DFT results

At the an optimally tuned hybrid with spin-orbit coupling level, TiSnO4 [Cmmm] shows a calculated band gap of 3.70 eV.

According to r2SCAN+rVV10, SiTe2 [Fdd2] has a calculated band gap of 1.32 eV.

At the HSE06+D3 level, Ga(CH2N2)(CH4N2)(CH5PO3N2)2(PO3)(OH)2·H2O [P1] shows a calculated band gap of 6.05 eV.

According to HSE, BaYb2O4 [Pnma] has a calculated band gap of 4.54 eV.

According to HSE, Suzuki-type Li6MgBr8 has a calculated band gap of 6.01 eV.

According to r²SCAN, Sc3MgCd4 [I4/mmm] has a calculated band gap of 0.00 eV.

At the r2SCANh level, La12Ag3MgGaGe3S28 [P3] (spin-restricted) shows a calculated band gap of 2.71 eV.

At the HSE level, Cd4TeS3 [P-43m] shows a calculated band gap of 1.63 eV.

At the HSE06+D3 level, CuGa2AsTe2 [I-4m2] shows a calculated band gap of 1.11 eV.

According to HSE06 with spin-orbit coupling, InSiSe3 [P-31m] has a calculated band gap of 1.72 eV.

At the G0W0 with spin-orbit coupling level, TaVO5 [Pnma] shows a calculated band gap of 3.97 eV.

At the r2SCAN0 level, Ca23MgZr4O32 [Cmmm] shows a calculated band gap of 6.91 eV.

According to r2SCAN0, PbZr15O32 [P1] has a calculated band gap of 5.36 eV.

According to r2SCANh, Be8Cd8Sn16AsP31 [P1] has a calculated band gap of 1.66 eV.

At the DD-r2SCANH with spin-orbit coupling level, CsHf2(AsO4)3 [R-3c] shows a calculated band gap of 8.38 eV.

At the HSE level, ordered CdTe0.75Se0.25 [I-42m] shows a calculated band gap of 1.50 eV.